Simulation summary

Fe2SnPb (space group Imm2) by PBEsol → energy relative to the composition-weighted average of FeSn and FePb in their P6/mmm forms 10.07 meV atom⁻¹, ν$_{VRH}$ 0.269, aggregate compressional wave velocity V$_{P}$ 4.004 km s⁻¹, transverse sound velocity v$_{t}$ of the polycrystalline aggregate 2.252 km s⁻¹, θ$_{D}$ from elastic constants 284.0 K